{"formula": "Ba₃Pd₂As₂", "sg": "Immm, orthorhombic", "xc": "r2SCAN+rVV10", "density of states at the Fermi level [per eV per atom]": 0.33}